DFT results

Within harmonic transition-state theory on RPBE//rev-vdW-DF2, the reaction HCOOH* → HCOO* + H* on Ru(10-11) is found to have a log10 of the forward rate constant in s⁻¹ (200 °C) of 13.0, a log10 of the forward rate constant in s⁻¹ (300 °C) of 13.1, a log10 of the forward rate constant in s⁻¹ (400 °C) of 13.1, a log10 of the backward rate constant in s⁻¹ (300 °C, per site at unit coverages) of -0.1 and a log10 of the reaction probability per collision from the gas (300 °C) of -5.1.
Within harmonic transition-state theory on RPBE//rev-vdW-DF2, the reaction Al(CH3)F* → AlF* + CH3* on Mo(110) (remark: no saddle, as the path falls straight to the products) is found to have a log10 of the forward rate constant in s⁻¹ (200 °C) of 9.5, a log10 of the forward rate constant in s⁻¹ (300 °C) of 9.8, a log10 of the forward rate constant in s⁻¹ (400 °C) of 10.1 and a log10 of the backward rate constant in s⁻¹ (300 °C, per site at unit coverages) of 6.9.